Q: What does r2SCAN on HSE06 geometries give for Sc_Mg-V_Mg in magnesium oxide (MgO) (charge +1, spin 1, about C2v symmetry, nucleus: Mg with 6 O at 2.00 to 2.23 Å, 2.23 Å from the atom with the most spin, mean of 2 alike) (remark: HSE06, which gave the structure, may spread the hole too far; the isotropic part lacks core polarization)?
A: The isotropic ²⁵Mg hyperfine coupling a is 2.19 MHz and the axial ²⁵Mg hyperfine coupling b (A∥ = a + 2b) is -0.31 MHz.

Task: estimate the TASK on r2SCAN+rVV10 geometries result for a shorted capacitor of wurtzite Al0.86Sc0.14N (0001) between Ta(111) electrodes (8 cation planes thick, ordered alloy with zigzag chains of the rarer cation, bcc Ta strained to fit the film, abrupt single-domain model) (remark: the same calculation in r2SCAN+rVV10 missed its lab check; an electrode reconstructed; includes any change in the interface's bonding).
Answer: change in the electron barrier on polarization switching (pointing away from the electrode minus toward it) 0.02 eV